Within HISS, YFe2C2 in I4/mmm, tetragonal is found to have a volume of 11.0 Å³/atom.